Calculated properties

formula & case & functional & remark & migration energy of the Mn–vacancy pair on Rh sites along [$\bar{1}$01] [eV] & migration energy of the Mn–vacancy pair on Rh sites along [1$\bar{2}$1] [eV] & diffusion barrier of the Mn interstitial or interstitialcy along [$\bar{1}$01] [eV] & diffusion barrier of the Mn interstitial or interstitialcy along [1$\bar{2}$1] [eV] \\
\hline
Mn diffusion along the coincidence interface of Rh(111) with Al-terminated α-Al$_{2}$O$_{3}$(0001) & coincidence-site match of 3:1 surface cells, θ = 30°, Al$_{2}$O$_{3}$ strain -2.2%, -2.2% & GGA-PBEsol & the same calculation in r2SCAN missed its lab check; an idealized interface; the cell's two interfaces act on each other across the thin layer & 1.61 & 1.61 & 1.52 & 1.52 \\